Be(OH)2 (P212121) was studied in r²SCAN, static, by perturbation theory, where its static powder d_eff equals 0.02 pm/V and its maximum static SHG coefficient for parallel polarizations equals 0.02 pm/V.
Within r²SCAN, static, by perturbation theory, Cd3Si2As2Te4 (I-42d, #122) is found to have a static powder d_eff of 88.92 pm/V and a maximum static SHG coefficient for parallel polarizations of 121.48 pm/V.